Simulation summary

[r2SCAN+D3(BJ)] C18H12N2O2 (space group C2, No. 5), pressure: 2 GPa: lowest ω_opt(Γ) (< 0 if imaginary) = 67.43 1/cm
[GGA-PBEsol] V2FeCo3 (space group C2), +1.5% biaxial strain in the (001) plane: longest Co bond length in the first coordination shell = 2.656 angstrom, lattice strain Δd/d_0 of the (001) planes = -1.077 %
[WC] MnFe5Pt2 (space group I4/mmm, No. 139): theoretical E_g = 0.00 eV
[r²SCAN] Ba4Ga (space group I4/m, No. 87): lattice parameter a = 11.01 angstrom, unit-cell parameter c = 4.220 angstrom, theoretical density = 4.016 g/cm^3, mean distance to the closest neighbouring atom = 3.466 angstrom